DFT results

According to HSE06, a Ba atom occupying an In lattice site in w-InN (remark: an unsure finite-size correction; a charge may not be stable; this method missed its lab check) has a transition level above valence band (0/-1) of 0.59 eV and a transition level below conduction band (0/-1) of 0.09 eV.

According to DD-r2SCAN, a Li atom occupying a Ga lattice site adjacent to a Si atom occupying a Ga lattice site in hexagonal GaN (lowest-energy structure taken separately for each charge) (remark: not checked against measurements) has a lowest principal value of the elastic dipole (positive if it expands the crystal) (charge -1, Fermi level at the valence band top) of -6.9 eV, a middle principal value of the elastic dipole (positive if it expands the crystal) (charge -1, Fermi level at the valence band top) of -6.6 eV and a highest principal value of the elastic dipole (positive if it expands the crystal) (charge -1, Fermi level at the valence band top) of -3.6 eV.

At the transition-state theory with Eckart tunneling on PBE0-D3(BJ)//ωB97X-D3(BJ) level, the gas-phase reaction between B(CH3)3 and GeH2 yielding the insertion product CH3B(CH3)GeH2CH3 (remark: the same calculation in ωB97M-V missed its lab check on rates; overstated, as the saddle lies below the reactants; may be far slower at low pressure) shows a log10 of the rate constant in cm³ molecule⁻¹ s⁻¹ (100 °C, high-pressure limit) of -9.4, a log10 of the rate constant in cm³ molecule⁻¹ s⁻¹ (200 °C, high-pressure limit) of -9.4, a log10 of the rate constant in cm³ molecule⁻¹ s⁻¹ (300 °C, high-pressure limit) of -9.4 and a log10 of the rate constant in cm³ molecule⁻¹ s⁻¹ (400 °C, high-pressure limit) of -9.7.

At the HISS level, interstitial O in a non-crystalline In-Ga-Zn mixed oxide (In:Ga:Zn = 1:3:6 by moles of metal) (at the position where it settles into a peroxide moiety at charge 0, one O bridging Zn atoms at 1.96 and 1.98 Å, the other bridging Zn atoms at 2.01 and 2.07 Å) (remark: a learned potential made the glass; not checked against measurements, and a related check on crystals missed; a single hole may be bound too weakly; one site in one model; includes a lasting rearrangement of the glass) shows an effective correlation energy U of -0.99 eV.

According to ωB97M-V/SMD//B3LYP-D4, the aqueous HCl etch reaction that breaks the Al-O bond of [Al(OH)3-OSi(OH)3]⁻ (Al-silicate model cluster) (with 3 extra waters treated explicitly, 1 mol L⁻¹ preassembled etchant, metal first coordinates the incoming group) (remark: this method missed its lab check; the metal has fewer neighbors than in many solids, so may react far more easily than its film; the metal may hold too few waters; ωB97M-V's barriers on metals are below measured ones; forms with a further bridge, which can be much lower, were left out) has a gas-phase electronic part of the Gibbs energy barrier at 25 °C of 28.2 kJ/mol, a continuum solvation part of the Gibbs energy barrier at 25 °C of 24.6 kJ/mol, a zero-point part of the Gibbs energy barrier at 25 °C of -2.7 kJ/mol, a thermal enthalpy part of the Gibbs energy barrier at 25 °C of 0.0 kJ/mol and an entropic (-TΔS) part of the Gibbs energy barrier at 25 °C of -0.6 kJ/mol.

According to RPBE//r2SCAN+rVV10, the reaction HCl(g) → HCl(surface, split or whole) on HCl/hexagonal La2O3(0001) at 7.5 HCl nm⁻², from the clean surface (cell area 1.20 nm²) (remark: not checked against measurements; a rebuilt layer, which a real surface needn't reach) has a mean reaction energy (from zero up to this coverage) of -1.64 eV and a mean reaction energy (from 5.8 per nm² up to this coverage) of -2.43 eV.

According to PBEsol on r2SCAN+rVV10 geometries, Sr-site co-substituted SrHfO3 perovskite (1 La + 1 Li, 8-f.u. cell) (min-energy config. found, stress = 0, SG Pm, axes a_pc ≤ b_pc ≤ c_pc) (remark: not checked against measurements) has a mean Born effective charge of Sr along a of 2.46 e, a mean Born effective charge of Sr along b of 2.56 e, a mean Born effective charge of Sr along c of 2.49 e, a mean Born effective charge of La along a of 4.33 e, a mean Born effective charge of La along b of 3.80 e and a mean Born effective charge of La along c of 3.94 e.

According to r2SCAN, a Be atom occupying a Si lattice site adjacent to a Sc atom occupying a Si lattice site in 4H-SiC (lowest-energy structure taken separately for each charge) (remark: not checked against measurements) has a relaxation volume (charge 0) of 6.8 Å³, a slope of the formation energy with tensile biaxial strain in the (001) plane (charge 0) of -149 meV/%, a slope of the formation energy with tensile strain under uniaxial stress along [100] (charge 0, minimum over orientations) of -133 meV/% and a slope of the formation energy with tensile strain under uniaxial stress along [100] (charge 0, maximum over orientations) of 80 meV/%.

At the ωB97M-V//r2SCAN+rVV10 level, the ligand transfer F* + BBr3 → Br* + BFBr2, which hands Br to a top In atom (originally bonded to 6 F) on (01-12)-oriented InF3 surface (cell area 1.17 nm²) (remark: not checked against measurements) shows an energy of the most strongly bound state found (relative to the separated reactants) of -2.65 eV and a reaction energy (from the most strongly bound state found to the separated products) of 1.43 eV.

According to r2SCAN on HSE06 geometries, a Tc atom occupying a Zn lattice site in wurtzite ZnO (charge +1, spin 2, about Cs symmetry, nucleus: O with 3 Zn at 1.99 to 2.01 Å and 1 Tc at 2.10 Å, 2.1 Å from the atom with the most spin) has a quadrupole coupling eQVzz/h of ¹⁷O of -0.53 MHz and a net spin on the atom (in its Voronoi cell) of 0.050 electrons.

At the rev-vdW-DF2 on r2SCAN+rVV10 geometries level, the reaction Hf-O + NH3 → Hf-NH2 + H-O of one molecule with one Hf-O bond in amorphous La2Hf2O7 (at one typical bond) (remark: barely checked against measurements; a learned potential made the glass; probably about 0.2 eV too low, to judge by coupled cluster on molecules; the search is unsure in glasses with a metal; the attacked bond doesn't fully break) shows a transition-state energy (relative to the free gas and the empty glass) of 2.29 eV.

At the harmonic transition-state theory on optB88-vdW//rev-vdW-DF2 level, NH(ads) + O(ads) → OH(ads) + N(ads) on Si-terminated HfSi(210) (axes b < c < a) (remark: the same calculation in rev-vdW-DF2 missed its lab check on barriers) shows a log10 of the forward rate constant in s⁻¹ (200 °C, per site at unit coverages) of -5.5, a log10 of the forward rate constant in s⁻¹ (300 °C, per site at unit coverages) of -2.3, a log10 of the forward rate constant in s⁻¹ (400 °C, per site at unit coverages) of 0.0 and a log10 of the backward rate constant in s⁻¹ (300 °C, per site at unit coverages) of 5.6.

At the harmonic transition-state theory on optB88-vdW//rev-vdW-DF2 level, surface Co(CO)3(NO) splitting into Co(CO)2(NO) and CO, all adsorbed, on Co/Si-terminated CoSi(100) precovered with 4.3 I per nm² (A = 1.17 nm²) (remark: the same calculation in rev-vdW-DF2 missed its lab check on clean surfaces' barriers; the surface itself rearranges; an adsorbed state may be short-lived; the barrier may be far too high, as the top wasn't joined to the reactant; no saddle, as the path falls straight to the products; may be too fast, as any rise to the separated fragments isn't counted) shows a log10 of the forward rate constant in s⁻¹ (200 °C) of 4.9, a log10 of the forward rate constant in s⁻¹ (300 °C) of 6.2 and a log10 of the forward rate constant in s⁻¹ (400 °C) of 7.2.

At the r2SCAN level, a Zn atom occupying an Al lattice site in RhAl [Pm-3m] (chemical-potential range limited by precipitation of the pure elements or by vacancies forming spontaneously, without other compounds as competing phases) (remark: not checked against measurements) shows a solution energy (Rh-rich, Zn from bulk Zn) of -1.28 eV and a solution energy (Al-rich, Zn from bulk Zn) of 0.50 eV.

According to r2SCAN+rVV10, the reaction Si-O + H2S → Si-SH + H-O of one molecule with one Si-O bond in amorphous HfSiO4 (at one 1.61 Å bond picked for a low transition state and for a low product, with the attacked Si bonded to 4 O, and the leaving O to 1 Si and 1 Hf at an angle of 137° to the bond, in the product) (remark: a learned potential made the glass; other bonds change too; the attacked bond doesn't fully break) has a Bader charge of the attacked Si of 3.15 e, a Bader charge of the leaving O of -1.44 e, a Bader charge of the molecule's S of -0.59 e and a Bader charge of the transferred H of 0.68 e.

According to DD-PBE0 on HSE06 geometries, a Nb atom occupying a Ga lattice site in monoclinic Ga2O3 (charge +1, spin 1/2, on the Ga site with 6 O at a mean 2.00 Å, about Cs symmetry, nucleus: Ga with 4 O at 1.82 to 1.88 Å, 3.49 Å from the atom with the most spin, mean of 2 alike) has a quadrupole coupling eQVzz/h of ⁶⁹Ga of 18.9 MHz and a net spin on the atom (in its Voronoi cell) of 0.001 electrons.